Computed values

With HISS+SOC, we obtain for a C dopant on a Si site (CSi) in stannite Cu2HgSiTe4 (1 in 4) a computed widest band gap in the vicinity of the Fermi level of 0.540 eV and a computed E_LUMO − E_HOMO of 0.540 eV.
Calculations on Fe substituting for Co in Sr3CoC3N3 [P63/m] (1 in 4) with PBEsol yield a net spin magnetisation per cell of 0.954 μ_B and a maximum spin magnetic moment on a single atom of 0.111 μ_B.